- barium calcium rhodium oxide (Ba<sub>3</sub>CaRh<sub>2</sub>O<sub>9</sub>) in P-3m1, fluorine dopant on an oxygen site (F<sub>O</sub>) (next to 1 Rh), sublattice concentration 1/18: DFT-PBEsol energy of substitution -1.90 eV
- Y4AlS3 in Cmmm, O substituting for S (site 2 of 2), 1 in 12: SevenNet-l3i5 (machine-learned potential) energy of substitution -0.97 eV
- Hf<sub>2</sub>Rh intermetallic in Fd-3m, zirconium dopant on a hafnium site (Zr<sub>Hf</sub>) (6-fold site), sublattice concentration 1/16: r2SCAN+SOC (remark: doubtful: it includes the strain energy of another functional's geometry) energy of substitution 0.09 eV
- sodium scandium indium chloride (NaScIn<sub>2</sub>Cl<sub>6</sub>) in R3, cadmium dopant on an indium site (Cd<sub>In</sub>) (site 2 of 2), sublattice concentration 1/8: DFT-PBEsol energy of substitution 1.17 eV